{"formula": "KCu2NbSe4", "sg": "Pm", "case": "Sb substituting for Se (next to 1 Cu and 1 Nb), 1 in 16", "xc": "GGA-PBEsol", "remark": "doubtful", "net spin magnetic moment per cell [Bohr magnetons]": 0.250, "largest single-site spin moment (m_max) [Bohr magnetons]": 0.048}
{"formula": "AgAuCa4N2", "sg": "Pm", "case": "neutral vacancy on the Ag sublattice, 32-atom cell", "xc": "GGA-PBEsol", "remark": "doubtful: the moment doesn't fit the electron count, so bands are partly filled on this k-mesh", "net spin magnetic moment per cell [Bohr magnetons]": 0.713, "largest single-site spin moment (m_max) [Bohr magnetons]": 0.022}